We ran rev-vdW-DF2 on the band of the Hf-O stretch of OH bonded to Hf and O (mixed with the skeletal bend at O bonded to Hf and O; one mode per cell) at the reacting site after the step O-HfCl3* + H2O2 → O-HfCl2(OOH)* + HCl (earlier: HfCl4 binds at O-H and loses Cl as HCl) on α-cristobalite SiO2(101) surface with 4.9 single silanol groups per nm² (1.6 nm² supercell) (remark: the product may have lower forms) and found that its mean length of the stretching bonds is 2.273 Å.
When the band of the antisymmetric Si-N stretch of NH bonded to two Si (one mode per cell) at the reacting site before the step N-H* + HfCl4 → N-HfCl3* + HCl on β-Si3N4(0001) with surface densities of 6.0 nm⁻² for NH2 and 6.0 nm⁻² for NH (1.5 nm² supercell) is calculated with r2SCAN+rVV10, the mean length of the stretching bonds is 1.709 Å and the Cartesian force constant between the bond's two atoms (along the bond) is 20.4 eV/Å².
We ran DFT-PBEsol on the band of the O-H stretch of OH bonded to Hf (one mode per cell) at the reacting site before the step O-H* + AlEt3 → O-AlEt2* + C2H6 on hydroxylated (-111) surface of monoclinic HfO2 with 2.3 terminal OH/nm² and 2.3 bridging OH/nm² (1.3 nm² supercell) and found that its mean length of the stretching bonds is 0.972 Å.
We ran rev-vdW-DF2 on the band of the Rh-C stretch of CH2 bonded to C and Rh (one mode per cell) at the reacting site after the step ZnEt2 → ZnEt* + Et* on bare Rh(111) (1.0 nm² cell) (remark: the product may have lower forms) and found that its mean length of the stretching bonds is 2.099 Å.